crystal	system	functional	remark	result
model SiOCH: methylated a-SiO<sub>2</sub>, 2.8 Si-CH<sub>3</sub> nm⁻², 1.4 OH nm⁻²	reaction C2F3O2* + H2 → CF3COOH + H* at a full inhibitor layer of CF3COOH (bound by CF3COOH + OH* → C2O2F3* + H2O; 0.7 per nm²), surface cell area 1.45 nm²	ωB97M-V//r²SCAN+rVV10	r2SCAN+rVV10 missed its lab check on layers' densities and losses; one patch of a glass that a learned potential made; the slab may have a lower form	activation barrier from the adsorbed state 2.03 eV; apparent barrier (transition state vs. separated reactants) 1.93 eV; ΔE<sub>rxn</sub> (separated reactants → adsorbed products) 0.70 eV; overall reaction energy, separated reactants to separated products 1.09 eV; by-product desorption energy 0.39 eV
Si(100)-(2×1):H (one H per dimer atom)	reaction Si-H* + ZrCl4 → Si-Cl* + ZrHCl3 (ligand's swap with surface hydrogen), cell area 1.18 nm²	HSE06-D3(BJ)//r²SCAN+rVV10 with a ωB97M-V cluster correction	not checked against measurements	activation energy from the adsorbed state 1.18 eV; ΔE‡ relative to separated reactants 0.57 eV; E<sub>a</sub>,rev (from adsorbed products) 0.34 eV; overall barrier for reaction and desorption, taken as the largest uphill energy difference from any earlier to any later state 1.71 eV
Si0.5Ge0.5(100)-(2×1), with one Cl on each dimer atom	etch step (*Si)SiCl3 + H(g) → *Si• + SiHCl3(g) (H• breaking the last Si-Si back bond; once the site has reacted with 2 Cl2), 1.22 nm² cell	HSE06-D3(BJ)//r²SCAN+rVV10	this method missed its lab check on barriers; includes the strain of a crowded layer; one random arrangement of the alloy; semilocal DFT tends to lower or remove radicals' barriers; the saddle covers only part of the step	activation energy from the adsorbed state 0.41 eV; energy of the transition state relative to the isolated reactants 0.39 eV; effective barrier including desorption, defined as the largest rise from any state to a later state 0.41 eV
β-Si3N4(0001) with 6.0 F and 6.0 NH per nm²	etch step (*N)SiF3 + CHF3(g) → *N(CHF2) + SiF4(g) (CHF3 breaking the last Si-N back bond; once the site has reacted with 2 HF), 1.50 nm² cell	ωB97M-V//r²SCAN+rVV10	r2SCAN+rVV10 missed its lab check on barriers; a lower path may exist	activation energy from the adsorbed state 3.55 eV; energy of the transition state relative to the isolated reactants 3.18 eV; E<sub>a</sub>,rev (from the adsorbed products) 3.88 eV; effective barrier including desorption, defined as the largest rise from any state to a later state 3.55 eV
a-HfO<sub>2</sub> (6.7 OH/nm²)	reaction O-H* + BCl3 → O-BCl2* + HCl, surface cell area 1.19 nm²	optB88-vdW//r²SCAN+rVV10	r2SCAN+rVV10 missed its lab check on barriers; includes a surface proton's move; one patch of a glass that a learned potential made; the products lie above the transition state; the saddle covers only an earlier part of the step	activation barrier from the adsorbed state 0.33 eV